Zn substituting for In in zinc-blende InSb (F-43m) (1 in 16) was studied in DFT-LDA (remark: doubtful: it includes the strain energy of another functional's geometry), where its substitution energy equals 0.52 eV.
The (100) surface of LaIrSbO (P4/nmm) (6.3 Å film) was studied in r2SCAN meta-GGA, where its average nearest-neighbor distance equals 2.427 Å, its slab thickness between the outermost nuclei equals 4.653 Å and its shortest interatomic contact equals 2.289 Å.
Hf3ZrTi4Mn4Ru4 (P-43m) was studied in GGA-PBEsol, where its S-wave velocity of the polycrystalline material equals 2.880 km s⁻¹ and its Debye temperature (elastic) equals 391.4 K.
Within r2SCAN meta-GGA, the (001) surface of Sc2Zr2N3 (C2/m) (16.3 Å film) is found to have a calculated band-gap energy of 0.00 eV.
Within WC, Pt$_{2}$CuIn (No. 123) is found to have a density of states within about 0.4 eV of the Fermi energy of 0.271 states/eV per atom.
The (11$\bar{2}$0) face of LaNiGe (No. 194) (film 4.1 angstroms in thickness) was studied in r²SCAN+rVV10, where its surface energy σ equals 1.49 J m-2.
A v$_{Ta}^{×}$ center in Zr$_{3}$Ta$_{2}$Ge$_{3}$ (No. 193) (32-atom cell, chemical potentials of the pure elements) was studied in GGA-PBEsol, where its E$_{f}$ equals 1.91 eV.
Within HSE06+D3(BJ), Ga$_{4}$Al$_{4}$Te$_{3}$Se$_{5}$ (No. 156) is found to have a calculated largest energy gap near the Fermi level of 1.340 eV and a calculated electronic gap between occupied and empty levels of 1.340 eV.